Simulation summary

[HSE06 on r2SCAN geometries] InGaZnO4 (amorphous, low density, 5.24 g/cm³), Zn atom (bonded to 4 O; 3.73 Å from the defect) at interstitial H (charge -1; as a hydroxyl; nearest metals Ga at 2.4 Å, Zn at 2.8 Å, In at 2.9 Å, Ga at 3.0 Å and Ga at 3.2 Å) (remark: such values missed their lab check; a learned potential made the glass; it may ionize in a larger cell; metals trap two of the electrons, and in HSE06 such forms are almost never as stable as charge +1; includes a lasting rearrangement of the glass): quadrupole coupling C_Q of ⁶⁷Zn = 21.4 MHz